At the HISS level, the (001) surface of CrRh2Te4 (C2/m) (17.8 Å film) shows a workfunction of 5.09 eV.

According to rVV10, ordered PbSnS1.5Te0.5 (Amm2) (remark: doubtful: the gap is so narrow that the bands may be inverted) has an average electron effective mass of 0.31 m₀.

At the GGA-PBEsol level, a neutral Cu_Se center in CuScSeSrTe2 (Cmcm) (36 atoms per supercell) (remark: doubtful) shows a total magnetic moment per cell of 0.233 Bohr magnetons and a highest spin magnetic moment among all atomic sites of 0.022 Bohr magnetons.

According to GGA-PBEsol, the (11-20) surface of PbSnPo2 (R-3m) (9.2 Å film) has an EA of 4.09 eV.

At the r²SCAN level, the (100) face of Cu2Si2Sr (I4/mmm) (film thickness 4.1 Å) shows a workfunction of 3.38 eV.

At the PBEsol+D3(BJ) level, the (010) face of As2B4PSb (Cm) (film thickness 6.8 Å) shows a computed minimum vertical band gap of 0.782 eV.

According to HISS, a film, in (110) orientation, of CoRh (~9 Å thick ({100} of the parent cubic lattice)) (remark: doubtful) has a workfunction of 4.14 eV.

At the HSE level, the (101) surface of MgZrN2 (I41/amd) (12.0 Å film) shows an E_vac − E_VBM of 4.83 eV.

According to BEEF-vdW, a Sb_W center (site 2 of 4) in C2SiW (R3m) (25% Sb doping) has a density of states within about 0.4 eV of the Fermi energy of 0.359 states/eV per atom.

According to r²SCAN+D3(BJ)-ATM, the (10-10) face of CuHf6Te2 (P-62m) (film thickness 6.5 Å) has a workfunction of 3.70 eV.

According to LDA, a neutral V_Sc center (site 2 of 2) in In3N7Sc4 (Immm) (28 atoms per supercell) (remark: doubtful: the moment doesn't fit the electron count, so bands are partly filled on this k-mesh) has a total magnetic moment per cell of 0.769 Bohr magnetons and a highest spin magnetic moment among all atomic sites of 0.150 Bohr magnetons.

At the PET-MAD-S 1.6 (machine-learned potential) level, Pb5S4Se (I4/m) shows a formation energy per atom of -0.70 eV per atom.

At the evGW@r²SCAN level, ordered In0.75Ga0.25Te0.25Se0.75 (Pmn21) shows a computed widest band gap in the vicinity of the Fermi level of 1.364 eV and a computed E_LUMO − E_HOMO of 1.364 eV.

According to HISS, the (001) surface of Pd4Al (P213) (6.6 Å film) has a workfunction of 4.64 eV.

According to r²SCAN, the (010) face of HgK2Te2 (C2/m) (film thickness 14.1 Å) has a specific surface energy of 0.13 J/m2.

At the r²SCAN level, GeTi (Cmcm) shows a volume of 16.0 Å³ per atom.